{"formula": "Cd5S4Se", "sg": "R3m", "case": "-0.5% biaxial strain in the (0001) plane", "xc": "DFT (PBEsol)", "mean electron effective mass [m_e]": 0.09}
{"formula": "ordered Zn0.5Cd0.5Se0.25Te0.75", "sg": "Amm2, #38", "xc": "DFT (r2SCAN)", "mean electron effective mass [m_e]": 0.11}
{"formula": "lead bromide", "sg": "R-3m, #166", "xc": "DFT (r2SCAN)", "mean electron effective mass [m_e]": 0.45}
{"formula": "Mg2Zn5S7", "sg": "R3m, #160", "xc": "DFT (r2SCAN)", "mean electron effective mass [m_e]": 0.22}
{"formula": "PbSnSe2", "sg": "Amm2, #38", "xc": "v2-sregTM", "mean electron effective mass [m_e]": 0.22}
{"formula": "Ga2CS", "sg": "I-42d, #122", "xc": "DFT (r2SCAN)", "mean electron effective mass [m_e]": 0.35}
{"formula": "Cu6SnMoS8", "sg": "F-43m", "case": "+5.4% shear strain between [110] and [001]", "xc": "DFT (r2SCAN)", "mean electron effective mass [m_e]": 0.22}
{"formula": "red lead (Pb3O4)", "case": "+1% biaxial strain in the (100) plane", "xc": "DFT (PBEsol)", "mean electron effective mass [m_e]": 0.36}
{"formula": "SrMg5P4", "sg": "P-3m1", "xc": "TPSS", "mean electron effective mass [m_e]": 0.44}
{"formula": "Ca2HgO3", "sg": "P-3m1, #164", "xc": "v2-sregTM", "mean electron effective mass [m_e]": 0.37}
{"formula": "Be2Cd3SSe4", "sg": "I-4m2", "case": "+1.5% biaxial strain in the (001) plane", "xc": "DFT (r2SCAN)", "mean electron effective mass [m_e]": 0.16}
{"formula": "C6H12Cl2HgN4Se3", "sg": "P-1, #2", "xc": "vdW-DF", "mean electron effective mass [m_e]": 1.85}